First-principles data

crystal  symmetry  theory  bulk modulus [GPa]
ordered Sc₀.₅Ga₀.₅N  R3̄m, No. 166  r2SCAN+rVV10  228